compound, space group, theory, bare Drude plasma energy [eV], minimum Drude plasma frequency over polarization directions [eV], position of the lowest plasmon resonance [eV], plasmonic quality factor −ε1/ε2 at 633 nm, solar-weighted absorptance of an optically thick sample [%], luminous transmittance of a 10 nm thick film [%]
Ba2MgAu, Amm2, r2SCAN, 2.83, 2.26, 7.52, 1.3, 35, 55
Sr2PtZn3Al4, P-4m2, r2SCAN, 5.34, 4.20, 12.53, 0.43, 35, 29